First-principles data

Formula & System & Functional & Mean length of its Si-Si bonds to the surface (before the kick) [Å] & Si-H bond length within the group (before the kick) [Å] & Si-F bond length within the group (before the kick) [Å] & Σq_Bader of the group before the kick [e] \\
\hline
H-terminated Si(100)-(2×1) (one H per dimer atom) after addition of 0.8 HF per nm² & recoil ejection of SiHF from the surface, SiHF group with 2 Si–Si bonds to the solid and its Si at 1.34 Å below the outermost atom, launched as a whole along the outward normal, 1.18 nm² surface cell, T = 0 K & r2SCAN meta-GGA & 2.35 & 1.49 & 1.62 & -0.14 \\